Simulation summary

Compound  Symmetry  Case  Functional  Remark  Result
Ga3In4N7  I-4m2  carbon dopant on a nitrogen site (site 1 of 4), 14.3% C  HSE06  -  theoretical electronic gap between occupied and empty levels 0.000 eV
Al4AsIn4N2P5  Imm2  -  r2SCAN  -  mean bond length at the P site for 4-fold coordination 2.442 Å
Ni7Al3  C2/m  neutral Al-on-Ni antisite (site 2 of 4), 30-atom cell, Ni-rich  LDA  doubtful: it includes the strain energy of another functional's geometry  formation energy E_f 1.66 eV
Ca2Ge2NiRh  P-4m2  neutral nickel vacancy, 24-atom cell, from the pure elements  PBEsol  -  formation energy E_f 1.28 eV
AlCu2Pt  P4/mmm  neutral antisite aluminum on the platinum sublattice, 32-atom cell  LDA  -  density of states within about 0.4 eV of the Fermi energy 0.361 states/eV per atom
Co2FeMnNi4  P4mm  zinc dopant on a nickel site (next to 4 Co, 4 Fe and 4 Ni), 1 in 16  PBEsol  -  ΔE_sub 0.04 eV
Pt8Sn  I4/mmm  (100) face, 8.4 Å film  optB88-vdW  -  vacuum work function 5.50 eV
Sn5Ge6Si5  P1  As substituting for Ge (site 5 of 6), 1 in 12  r2SCAN  -  ΔE_sub 0.31 eV
WIrRhAl  I4/mmm  -  PET-MAD-S 1.6 (machine-learned potential)  -  heat of formation -0.63 eV per atom
Cu2YZn  Pnma  (100) face, 3.4 Å film  r2SCAN  -  vacuum work function 3.72 eV
CoMn3Si  P213  (001) face, 6.0 Å film  r2SCAN  doubtful  surface formation energy 1.97 J/m²
TiTa2VC3  R3m  neutral Ta interstitial, 28-atom cell, from the pure elements  r2SCAN  -  formation energy E_f 5.33 eV